Cs3IBr (P2_1/m) by r²SCAN+rVV10 -> μ0M 0.011 T, Fermi-level spin polarization 32 %
Nb2CoSi2 (Immm) by r2SCAN -> ε2 at 3 eV excluding the intraband (Drude) term 16, ε2 at 5 eV excluding the intraband (Drude) term 9.9
Sr3CaTi4O12 (C2) by r2SCAN -> energy separation between the two highest valence bands 0.00 eV
Co5Ni3 (Cmmm) by r2SCAN -> electronic DOS at the Fermi energy 0.85 per eV per atom
K2PbUBr8 (P2/m) by r²SCAN+U -> NV (300 K) 4.8e+19 per cm³, energy offset ΔE to the next same-spin valence band 0.22 eV, splitting between the highest spin-up and highest spin-down valence states 0.06 eV
Te2Se (Pnnm) by r²SCAN shifted to the HSE06 gap with spin–orbit coupling -> computed absorption threshold measured from the band-gap energy 0.51 eV, E_onset (direct absorption, α = 10/μm) 1.22 eV, direct optical absorption coefficient α at λ = 589 nm 66 per μm, ideal solar conversion efficiency of a 0.5 micron thick PV cell without phonon-assisted absorption 7.2 %
Ta5W5Mo2 (C2/m) by r2SCAN -> Drude plasma frequency 5.82 eV, Fermi-surface rms average of vF 6.37 ×10⁵ m/s, ρλ 10.0 ×10⁻¹⁶ Ω m², lowest free-carrier plasma energy 5.45 eV, maximum plasma frequency 6.24 eV, ρ × λ (best axis) 8.79 ×10⁻¹⁶ Ω m²
WPd12Ga3 (P4/mmm) by r2SCAN -> W 5d orbital occupancy per atom 4.6, band center ε_5d − EF of occupied W states -3.67 eV, Pd 4d orbital occupancy per atom 9.3, band center ε_4d − EF of occupied Pd states -2.99 eV, Ga 4s orbital occupancy per atom 1.2, band center ε_4s − EF of occupied Ga states -6.41 eV